r2SCAN meta-GGA predicts that Ag<sub>2</sub>PbBr<sub>4</sub> (space group I4/mmm) has a formation energy from the elements of -0.7 eV per atom.
r2SCAN+rVV10 gives palladium(II) selenite (space group P2<sub>1</sub>/m) a formation energy from the elements of -0.7 eV per atom.
r2SCAN+rVV10 gives beryllium (space group R-3m) a formation energy from the elements of 0.0 eV per atom.
r2SCAN+rVV10 predicts that Hg<sub>5</sub>As<sub>2</sub>Br<sub>4</sub> (space group I-4) has a formation energy from the elements of -0.3 eV per atom.
r2SCAN+rVV10 gives KMn<sub>2</sub>PSe (space group I4mm) a formation energy from the elements of -0.9 eV per atom.
r2SCAN meta-GGA gives LaCeTaO6 (space group P321) a formation energy from the elements of -3.5 eV per atom.
r2SCAN+rVV10 gives KNaZn<sub>2</sub>P<sub>2</sub> (space group Pmma) a formation energy from the elements of -0.5 eV per atom.
r2SCAN meta-GGA gives Ba<sub>3</sub>Nb<sub>6</sub>Si<sub>4</sub>O<sub>26</sub> (space group P-62m) a formation energy from the elements of -3.1 eV per atom.
r2SCAN meta-GGA predicts that Th<sub>2</sub>HfGe<sub>2</sub> (space group P4/mbm) has a formation energy from the elements of -0.7 eV per atom.
DFT (PBEsol) gives LiHg2AlCl6 (space group P1) a formation energy from the elements of -1.2 eV per atom.
r2SCAN meta-GGA gives Ti<sub>4</sub>Pd<sub>3</sub>Si<sub>4</sub> (space group Pm) a formation energy from the elements of -0.7 eV per atom.
r2SCAN meta-GGA predicts that SrPt<sub>2</sub>P (space group P6<sub>2</sub>22) has a formation energy from the elements of -1.1 eV per atom.